We ran scalar-relativistic Hartree-Fock on a free pair of neutral hydrogen atoms (lowest-lying state found, measured from the free-atom dissociation limit) (remark: not checked against measurements) and found that its potential energy of interaction with the atoms 0.25 Å apart is 16.47 eV, its potential energy of interaction with the atoms 0.3 Å apart is 9.220 eV, its potential energy of interaction with the atoms 0.35 Å apart is 4.605 eV, its potential energy of interaction with the atoms 0.4 Å apart is 1.582 eV, its potential energy of interaction with the atoms 0.45 Å apart is -0.424 eV and its potential energy of interaction with the atoms 0.5 Å apart is -1.754 eV. When a Si atom (in C3H9Si; bonded to 3 C, and to O of the surface) of reacted SiMe3Cl (split into C3H9Si (on O) and Cl (on In)) on bare (111) surface of cubic bixbyite In₂O₃ (coverage 0.56 × 10¹⁴ cm⁻²) is calculated with HSE06 ΔSCF on r2SCAN+rVV10 geometries (remark: its lab check passed, but had no case like this; other products may be lower), the silicon 2p3/2 ionisation energy referred to the adsorbate-free surface's vacuum level after calibration against a single measured line is 105.50 eV.